First-principles data

According to r²SCAN+rVV10, InGaAlP₃ (P3m1, #156) has a calculated widest gap near the Fermi level of 1.369 eV and a calculated gap between filled and empty levels of 1.369 eV.